Relaxed structures from a DFT study of the Cd vacancy at the Te core of the 30° Shockley partial in CdTe (F-43m)

They can include metastable forms and reference structures, such as a clean host or a free molecule. Learned potentials proposed many of the starting structures, and made any amorphous part.

The defect in the dipole's cell (Cd287Te288, charge -2), relaxed in r2SCAN:
575
Lattice="24.8616 -22.7179 1.0841 23.4425 22.7179 -1.3517 0 0 18.5481" pbc="T T T"
Cd 33.181 11.874 -0.667
Te 30.523 10.885 -0.553
Cd 17.082 11.732 -0.568
Te 17.121 14.612 -0.554
Te 27.889 7.086 -0.456
Cd 22.442 7.976 -0.458
Cd 30.538 8.06 -0.53
Te 22.477 10.835 -0.492
Cd 25.144 11.792 -0.492
Te 25.175 14.636 -0.466
Cd 19.811 15.541 -0.477
Cd 27.852 15.611 -0.508
Cd 27.947 4.254 -0.358
Te 19.879 18.4 -0.393
Te 27.904 18.443 -0.424
Cd 22.576 19.365 -0.375
Te 30.875 -0.513 -0.128
Cd 25.492 0.471 -0.134
Cd 33.481 0.512 -0.128
Cd 17.47 0.522 -0.018
Te 20.348 -4.246 0.122
Cd 31.098 -3.354 0.11
Cd 23 -3.294 0.062
Te 36.618 -4.216 0.205
Te 17.769 -8.038 0.34
Cd 36.603 -7.111 0.323
Cd 15.066 -3.226 0.363
Cd 12.425 -7.065 0.613
Cd 39.329 -3.396 0.605
Te 9.745 -8.035 0.73
Te 12.413 -4.279 0.681
Cd 7.149 -3.277 0.844
Te 39.588 -0.51 0.907
Te 47.584 -0.504 0.852
Cd 44.941 0.462 0.914
Te 7.236 -0.45 0.96
Cd 4.607 0.499 1.085
Te 4.874 3.332 1.32
Cd 7.615 4.243 1.318
Cd 39.953 4.375 1.321
Te 7.667 7.101 1.433
Te 39.933 7.175 1.405
Cd 10.408 7.948 1.518
Cd 37.23 0.754 1.568
Te 13.144 3.203 1.571
Te 37.252 3.509 1.637
Cd 34.538 8.131 1.627
Te 34.537 10.938 1.642
Cd 13.079 11.76 1.633
Cd 15.873 4.108 1.689
Te 15.754 7.008 1.705
Te 31.903 7.114 1.786
Cd 18.425 7.929 1.781
Te 18.439 10.812 1.763
Te 26.507 10.864 1.826
Cd 21.11 11.754 1.819
Cd 29.172 11.834 1.77
Te 21.153 14.614 1.842
Te 29.187 14.662 1.804
Cd 13.584 0.355 1.949
Cd 31.932 4.294 1.87
Te 23.857 7.079 1.869
Cd 26.515 8.026 1.858
Cd 23.834 15.571 1.855
Te 23.897 18.417 1.938
Cd 26.586 19.398 1.902
Te 21.295 3.296 1.964
Te 29.312 3.292 1.969
Cd 23.938 4.238 1.983
Te 26.869 -0.491 2.193
Te 34.868 -0.506 2.203
Cd 21.503 0.475 2.188
Cd 29.512 0.466 2.175
Te 18.878 -0.492 2.273
Cd 24.404 -18.447 2.438
Te 24.376 -4.254 2.384
Te 32.494 -4.273 2.444
Cd 27.042 -3.323 2.376
Te 21.714 -19.425 2.512
Te 24.476 -15.61 2.524
Cd 27.171 -14.662 2.494
Te 27.181 -11.817 2.521
Cd 29.875 -10.895 2.534
Te 21.782 -8.027 2.541
Te 29.852 -8.041 2.495
Cd 24.453 -7.084 2.483
Cd 32.543 -7.14 2.549
Cd 35.183 -3.381 2.488
Cd 19.013 -3.298 2.458
Cd 19.18 -14.616 2.619
Te 35.249 -11.884 2.618
Cd 21.827 -10.85 2.565
Te 16.381 -4.296 2.642
Te 19.15 -11.802 2.664
Te 37.944 -8.066 2.656
Cd 16.429 -7.095 2.672
Cd 13.777 -10.85 2.846
Cd 40.642 -7.176 2.845
Te 13.76 -8.047 2.912
Te 40.696 -4.298 2.922
Cd 43.411 -3.379 3.011
Cd 11.143 -3.264 3.02
Cd 8.419 -7.069 3.056
Te 8.452 -4.256 3.145
Te 43.588 -0.525 3.221
Cd 40.98 0.508 3.231
Te 11.204 -0.47 3.334
Cd 8.599 0.534 3.254
Te 3.264 -0.478 3.395
Cd 0.621 0.477 3.447
Te 8.964 3.343 3.648
Te 41.183 3.312 3.624
Cd 38.594 8.118 3.738
Cd 11.762 4.164 3.822
Te 11.708 7.039 3.887
Te 35.907 7.211 3.935
Cd 35.855 4.417 3.97
Cd 14.424 7.913 4.019
Te 14.407 10.809 3.971
Cd 33.183 11.877 3.97
Te 19.809 7.061 4.142
Cd 30.539 8.062 4.106
Te 22.475 10.841 4.145
Te 30.524 10.886 4.084
Cd 17.091 11.735 4.076
Cd 25.146 11.795 4.146
Te 17.122 14.611 4.084
Cd 27.852 15.612 4.129
Te 17.213 3.279 4.165
Te 33.288 3.318 4.196
Te 27.888 7.088 4.179
Cd 22.476 7.988 4.184
Te 25.175 14.638 4.171
Cd 19.812 15.54 4.161
Te 19.878 18.399 4.244
Te 27.903 18.444 4.21
Te 25.317 3.297 4.315
Cd 19.875 4.206 4.253
Cd 27.959 4.256 4.285
Cd 22.575 19.363 4.262
Te 14.914 -0.504 4.478
Te 22.878 -0.484 4.518
Te 30.873 -0.511 4.51
Cd 25.519 0.469 4.508
Cd 33.481 0.513 4.51
Cd 17.535 0.48 4.59
Cd 28.419 -18.448 4.726
Te 28.419 -4.264 4.706
Cd 31.096 -3.352 4.746
Cd 23.023 -3.308 4.707
Te 25.712 -19.406 4.751
Cd 20.428 -18.437 4.836
Te 28.496 -15.602 4.811
Cd 31.209 -14.685 4.837
Cd 23.159 -14.647 4.847
Cd 25.838 -10.872 4.837
Te 25.806 -8.033 4.806
Cd 28.486 -7.109 4.805
Te 20.372 -4.262 4.781
Te 36.617 -4.219 4.841
Te 20.474 -15.61 4.929
Te 23.155 -11.814 4.882
Te 31.217 -11.825 4.858
Cd 33.927 -10.939 4.935
Te 33.915 -8.059 4.876
Cd 20.438 -7.079 4.869
Cd 17.809 -10.857 4.994
Te 17.777 -8.048 4.989
Cd 36.601 -7.114 4.958
Cd 15.037 -3.266 4.953
Te 15.128 -11.792 5.153
Cd 12.428 -7.079 5.248
Cd 39.328 -3.398 5.241
Te 12.402 -4.281 5.341
Te 9.744 -8.031 5.368
Cd 7.15 -3.281 5.473
Te 39.589 -0.512 5.544
Te 47.579 -0.506 5.489
Te 7.253 -0.451 5.581
Cd 44.937 0.462 5.551
Cd 4.62 0.5 5.717
Cd 12.535 0.317 5.836
Te 4.891 3.333 5.954
Cd 7.637 4.24 5.982
Cd 39.954 4.374 5.959
Te 39.934 7.175 6.043
Te 7.668 7.099 6.079
Cd 37.231 0.754 6.204
Te 13.043 3.178 6.176
Cd 10.406 7.936 6.234
Te 37.253 3.509 6.275
Cd 34.539 8.134 6.263
Te 34.539 10.941 6.279
Cd 13.075 11.763 6.279
Te 15.736 6.964 6.378
Te 31.904 7.116 6.423
Te 18.43 10.8 6.408
Cd 29.17 11.829 6.408
Te 29.181 14.657 6.441
Cd 15.767 4.059 6.473
Cd 31.936 4.296 6.509
Te 23.859 7.077 6.513
Cd 18.407 7.921 6.46
Cd 26.52 8.023 6.498
Te 26.504 10.861 6.464
Cd 21.106 11.746 6.464
Te 21.15 14.606 6.481
Cd 23.831 15.568 6.493
Cd 26.587 19.395 6.538
Te 21.275 3.298 6.598
Te 29.317 3.292 6.612
Cd 23.928 4.236 6.619
Te 23.897 18.414 6.574
Te 26.874 -0.491 6.842
Te 34.869 -0.506 6.839
Cd 21.511 0.472 6.821
Cd 29.517 0.465 6.818
Te 18.879 -0.477 6.913
Te 24.384 -4.257 7.035
Cd 27.049 -3.324 7.019
Te 21.709 -19.426 7.146
Cd 24.398 -18.446 7.071
Cd 27.167 -14.659 7.129
Te 29.851 -8.037 7.129
Cd 24.456 -7.088 7.126
Te 32.494 -4.27 7.078
Cd 35.184 -3.38 7.123
Cd 18.993 -3.295 7.084
Te 24.474 -15.609 7.159
Te 27.178 -11.815 7.156
Cd 29.87 -10.89 7.169
Cd 21.829 -10.849 7.208
Te 21.785 -8.026 7.192
Cd 32.542 -7.136 7.18
Cd 19.182 -14.618 7.259
Te 35.25 -11.893 7.268
Te 19.153 -11.804 7.306
Te 37.943 -8.066 7.292
Cd 16.426 -7.067 7.301
Te 16.358 -4.27 7.27
Cd 13.778 -10.842 7.483
Cd 40.641 -7.176 7.484
Te 13.763 -8.038 7.553
Te 40.695 -4.299 7.559
Cd 43.411 -3.38 7.648
Cd 8.411 -7.075 7.697
Cd 11.097 -3.215 7.658
Te 8.431 -4.263 7.783
Te 43.588 -0.525 7.86
Cd 8.656 0.435 7.898
Cd 40.98 0.508 7.869
Te 3.266 -0.48 8.021
Te 11.241 -0.489 8.147
Cd 0.622 0.475 8.079
Te 8.948 3.284 8.301
Te 41.184 3.312 8.261
Cd 38.595 8.121 8.374
Te 11.717 6.938 8.548
Cd 11.752 4.006 8.554
Cd 35.858 4.419 8.607
Te 35.908 7.213 8.572
Te 14.401 10.798 8.607
Cd 33.181 11.874 8.607
Cd 14.402 7.901 8.705
Cd 30.538 8.06 8.745
Te 30.523 10.884 8.721
Cd 17.083 11.73 8.726
Te 17.119 14.607 8.721
Te 17.188 3.24 8.843
Te 33.291 3.318 8.834
Te 19.802 7.05 8.794
Te 27.888 7.086 8.819
Cd 22.468 7.983 8.829
Te 22.474 10.837 8.785
Cd 25.144 11.791 8.785
Te 25.173 14.635 8.808
Cd 19.81 15.539 8.8
Cd 27.85 15.609 8.767
Te 27.898 18.441 8.849
Cd 19.84 4.19 8.898
Cd 27.949 4.254 8.921
Te 19.878 18.398 8.88
Cd 22.575 19.364 8.899
Te 14.864 -0.546 8.987
Te 25.305 3.298 8.953
Cd 25.505 0.47 9.148
Cd 33.485 0.513 9.148
Te 22.862 -0.478 9.163
Te 30.878 -0.513 9.15
Cd 17.449 0.395 9.25
Cd 28.41 -18.447 9.35
Te 28.424 -4.267 9.347
Cd 23.008 -3.303 9.344
Te 25.706 -19.407 9.381
Te 28.491 -15.601 9.444
Te 25.811 -8.036 9.447
Cd 28.491 -7.112 9.446
Te 20.35 -4.238 9.422
Cd 31.101 -3.354 9.386
Cd 20.43 -18.439 9.475
Cd 23.161 -14.65 9.485
Cd 31.199 -14.674 9.474
Te 23.159 -11.818 9.52
Te 31.214 -11.816 9.492
Cd 25.842 -10.874 9.479
Te 33.913 -8.044 9.511
Cd 20.428 -7.056 9.51
Te 36.618 -4.216 9.478
Te 20.477 -15.612 9.568
Cd 33.92 -10.918 9.571
Cd 17.808 -10.844 9.629
Te 17.77 -8.034 9.62
Cd 36.602 -7.11 9.596
Cd 15.048 -3.227 9.638
Te 15.13 -11.789 9.788
Cd 12.424 -7.064 9.889
Cd 39.329 -3.397 9.879
Te 9.744 -8.034 10.004
Te 12.401 -4.277 9.965
Cd 7.143 -3.279 10.12
Te 47.585 -0.506 10.125
Te 7.23 -0.451 10.226
Te 39.589 -0.511 10.181
Cd 44.942 0.461 10.188
Cd 4.601 0.498 10.354
Te 4.86 3.332 10.585
Cd 7.593 4.252 10.589
Cd 39.955 4.375 10.596
Te 7.665 7.108 10.704
Te 39.934 7.176 10.679
Cd 37.232 0.755 10.842
Cd 10.406 7.953 10.849
Te 13.153 3.203 10.913
Te 37.254 3.51 10.912
Cd 34.539 8.133 10.9
Te 34.538 10.939 10.916
Cd 13.079 11.763 10.92
Te 15.752 7.005 11.034
Te 18.437 10.817 11.049
Cd 29.171 11.832 11.045
Cd 31.933 4.295 11.144
Te 31.904 7.115 11.06
Cd 18.415 7.936 11.128
Cd 26.515 8.024 11.136
Te 26.505 10.862 11.101
Cd 21.109 11.755 11.105
Te 21.153 14.615 11.118
Te 29.184 14.66 11.078
Cd 23.834 15.572 11.131
Te 21.258 3.307 11.236
Te 29.314 3.292 11.245
Cd 15.883 4.095 11.249
Te 23.856 7.08 11.155
Te 23.896 18.418 11.212
Cd 26.585 19.398 11.177
Cd 13.632 0.354 11.308
Cd 23.909 4.238 11.259
Te 26.872 -0.491 11.476
Te 34.87 -0.506 11.478
Cd 21.476 0.484 11.462
Cd 29.514 0.466 11.452
Te 18.84 -0.447 11.587
Cd 24.404 -18.448 11.709
Te 24.38 -4.254 11.667
Te 32.496 -4.272 11.719
Cd 18.996 -3.257 11.746
Cd 27.044 -3.323 11.653
Te 21.713 -19.426 11.784
Te 24.476 -15.611 11.798
Cd 27.171 -14.663 11.77
Te 27.182 -11.818 11.796
Cd 29.876 -10.895 11.814
Cd 21.828 -10.85 11.841
Te 21.785 -8.026 11.819
Te 29.854 -8.041 11.771
Cd 24.455 -7.084 11.762
Cd 32.545 -7.14 11.826
Cd 35.185 -3.38 11.762
Cd 19.181 -14.616 11.893
Te 35.248 -11.879 11.891
Te 19.152 -11.802 11.938
Te 37.944 -8.064 11.927
Cd 16.427 -7.078 11.948
Te 16.373 -4.279 11.916
Cd 13.778 -10.846 12.119
Cd 40.642 -7.175 12.122
Te 13.762 -8.043 12.186
Te 40.696 -4.297 12.195
Cd 8.416 -7.071 12.332
Cd 43.412 -3.379 12.286
Cd 11.129 -3.251 12.312
Te 8.444 -4.258 12.419
Te 43.59 -0.525 12.496
Cd 8.585 0.536 12.53
Cd 40.981 0.508 12.505
Te 11.184 -0.465 12.598
Te 3.266 -0.478 12.668
Cd 0.622 0.475 12.72
Te 8.919 3.344 12.909
Te 41.185 3.312 12.898
Cd 38.594 8.119 13.011
Cd 11.716 4.118 13.207
Cd 35.856 4.418 13.244
Te 11.734 7.024 13.16
Te 35.907 7.211 13.209
Te 14.406 10.814 13.245
Cd 33.182 11.876 13.244
Te 19.806 7.052 13.443
Cd 14.472 7.91 13.431
Cd 30.538 8.061 13.381
Te 22.479 10.843 13.422
Te 30.523 10.885 13.358
Cd 17.084 11.739 13.37
Cd 25.146 11.796 13.422
Te 17.123 14.617 13.359
Te 25.175 14.639 13.446
Cd 19.813 15.543 13.439
Cd 27.852 15.613 13.404
Te 33.289 3.318 13.471
Cd 19.731 4.164 13.506
Te 27.889 7.087 13.455
Cd 22.454 7.987 13.47
Te 19.88 18.402 13.519
Te 27.901 18.444 13.485
Cd 22.577 19.365 13.538
Te 25.304 3.3 13.583
Cd 27.946 4.255 13.555
Te 17.075 3.427 13.709
Te 14.887 -0.474 13.817
Te 22.857 -0.472 13.792
Te 30.875 -0.511 13.786
Cd 25.497 0.472 13.779
Cd 33.482 0.513 13.785
Cd 17.462 0.667 13.877
Te 25.708 -19.407 14.023
Cd 28.414 -18.448 14
Te 28.421 -4.265 13.983
Cd 31.097 -3.352 14.021
Cd 23.01 -3.292 13.979
Cd 20.431 -18.438 14.111
Te 28.497 -15.602 14.084
Cd 31.213 -14.689 14.119
Cd 23.16 -14.649 14.121
Te 31.221 -11.827 14.133
Cd 25.841 -10.873 14.114
Te 25.809 -8.035 14.082
Cd 20.433 -7.067 14.14
Cd 28.488 -7.11 14.082
Te 20.362 -4.252 14.052
Te 36.619 -4.217 14.115
Te 20.476 -15.611 14.203
Te 23.158 -11.816 14.156
Cd 33.933 -10.94 14.218
Te 33.917 -8.058 14.151
Cd 36.602 -7.112 14.232
Cd 15.029 -3.23 14.228
Cd 17.809 -10.854 14.266
Te 17.775 -8.045 14.258
Te 15.128 -11.791 14.426
Cd 12.426 -7.077 14.522
Cd 39.329 -3.397 14.515
Te 9.742 -8.032 14.642
Te 12.404 -4.284 14.612
Cd 7.148 -3.281 14.751
Te 39.589 -0.511 14.817
Te 47.583 -0.505 14.765
Cd 44.94 0.462 14.825
Te 7.251 -0.454 14.862
Cd 4.621 0.498 14.994
Cd 12.438 0.482 15.094
Te 4.875 3.331 15.229
Cd 39.955 4.374 15.233
Cd 7.622 4.234 15.26
Te 39.934 7.175 15.316
Te 13.156 3.196 15.387
Te 7.677 7.095 15.352
Cd 37.231 0.754 15.478
Te 37.254 3.51 15.549
Cd 10.431 7.917 15.496
Cd 34.538 8.133 15.537
Te 15.738 6.766 15.637
Te 34.538 10.939 15.552
Cd 13.08 11.768 15.551
Te 31.903 7.115 15.696
Cd 18.274 7.897 15.721
Te 18.435 10.792 15.681
Te 26.506 10.861 15.738
Cd 21.099 11.745 15.738
Cd 29.17 11.829 15.682
Te 29.181 14.656 15.715
Cd 31.932 4.295 15.781
Te 23.86 7.076 15.786
Cd 26.514 8.023 15.772
Te 21.152 14.608 15.755
Cd 23.832 15.57 15.768
Te 23.899 18.416 15.85
Cd 26.589 19.396 15.815
Te 21.25 3.32 15.856
Te 29.312 3.292 15.88
Cd 23.893 4.23 15.886
Te 26.867 -0.489 16.109
Te 34.87 -0.507 16.114
Cd 21.455 0.505 16.084
Cd 29.509 0.466 16.089
Te 18.836 -0.454 16.161
Cd 24.402 -18.448 16.348
Te 24.378 -4.253 16.303
Cd 18.976 -3.254 16.345
Cd 27.042 -3.321 16.29
Te 21.712 -19.425 16.422
Te 24.476 -15.611 16.434
Cd 27.17 -14.662 16.404
Te 27.181 -11.817 16.431
Cd 29.875 -10.895 16.446
Te 29.853 -8.04 16.405
Cd 24.453 -7.083 16.398
Te 32.495 -4.271 16.353
Cd 35.185 -3.381 16.398
Cd 19.182 -14.618 16.532
Te 35.256 -11.899 16.541
Cd 21.829 -10.85 16.479
Te 21.784 -8.027 16.458
Cd 32.544 -7.138 16.456
Te 16.355 -4.272 16.534
Te 19.152 -11.804 16.577
Te 37.943 -8.059 16.566
Cd 16.424 -7.063 16.571
Cd 13.777 -10.843 16.756
Te 13.762 -8.041 16.825
Cd 40.642 -7.172 16.758
Te 40.696 -4.294 16.834
Cd 43.412 -3.377 16.923
Cd 11.102 -3.209 16.922
Cd 8.411 -7.074 16.971
Te 8.435 -4.265 17.058
Te 43.589 -0.523 17.134
Cd 40.98 0.508 17.143
Cd 8.671 0.433 17.175
Te 3.269 -0.479 17.301
Te 11.248 -0.495 17.417
Cd 0.626 0.476 17.356
Te 41.184 3.312 17.535
Te 8.937 3.28 17.571
Cd 38.594 8.12 17.648
Cd 11.768 3.975 17.652
Te 11.738 6.928 17.808
Te 35.907 7.212 17.846
Cd 14.454 7.895 17.824
Cd 35.855 4.418 17.88
Te 14.403 10.803 17.877
Te 17.189 3.247 17.952
Te 19.799 7.029 18.028
Te 33.288 3.318 18.106
Te 25.305 3.299 18.214
Cd 19.784 4.143 18.197
Te 14.913 -0.556 18.257
Te 22.85 -0.473 18.414
Cd 28.415 -18.45 18.634
Te 28.421 -4.266 18.617
Te 25.708 -19.407 18.661
Cd 20.431 -18.439 18.749
Te 28.494 -15.603 18.72
Cd 31.206 -14.683 18.743
Te 25.809 -8.035 18.717
Cd 28.489 -7.111 18.718
Te 20.477 -15.612 18.841
Cd 23.162 -14.65 18.759
Te 23.159 -11.818 18.792
Te 31.218 -11.822 18.768
Cd 25.842 -10.874 18.75
Cd 33.927 -10.924 18.838
Te 33.915 -8.047 18.786
Cd 20.427 -7.06 18.774
Cd 17.807 -10.848 18.901
Te 15.128 -11.791 19.062
